{"compound": "the aqueous conversion of [Ti(H3SiO4)(OH)5]²⁻ (octahedral, singlet, ligand bound by 1 O, protonated at O ×3) to [TiO(H2SiO4)(OH)2]²⁻ (tetrahedral, singlet, ligand bound by 1 O, protonated at O ×2)", "system": "balanced by liquid water; ligand, in any protonation state: silicate", "method": "LC-ωPBE-D3(BJ)/SMD//B3LYP-D4 with no outer waters", "remark": "not checked against measurements", "standard Gibbs energy change (ΔG°, 25 °C) [kJ mol⁻¹]": -22.1}
{"compound": "aqueous conversion of [GaCl2(OH)(H2O)2] (trigonal bipyramidal, singlet) to [GaCl2(OH)(H2O)] (tetrahedral, singlet)", "system": "balanced by liquid water", "method": "ωB97M-V/SMD//B3LYP-D4 with 12 explicit outer waters and a learned potential's vibrations", "remark": "not checked against measurements; unsure by about 10 kJ/mol", "standard Gibbs energy change (ΔG°, 25 °C) [kJ mol⁻¹]": 11.0}
{"compound": "the aqueous conversion of [Sn(C2H3N3)(OH)(H2O)2]⁺ (distorted seesaw, singlet, ligand bound by 1 ring N, protonated at ring N) to [Sn(C2H3N3)(OH)(H2O)]⁺ (trigonal pyramidal, singlet, ligand bound by 1 ring N, protonated at ring N)", "system": "balanced by liquid water; ligand, in any protonation state: 1,2,4-triazole", "method": "r2SCAN-D4/SMD//B3LYP-D4 with no outer waters", "remark": "not checked against measurements", "standard Gibbs energy change (ΔG°, 25 °C) [kJ mol⁻¹]": -2.9}
{"compound": "aqueous conversion of [In(C2H3O2)(H2O)5]²⁺ (octahedral, singlet, ligand bound by 1 carboxyl O) to [In(C2H3O2)(H2O)5]²⁺ (pentagonal bipyramidal, singlet, ligand bound by 2 carboxyl O)", "system": "ligand, in any protonation state: acetate", "method": "LC-ωPBE-D3(BJ)/SMD//B3LYP-D4 with no outer waters", "remark": "not checked against measurements", "standard Gibbs energy change (ΔG°, 25 °C) [kJ mol⁻¹]": 5.4}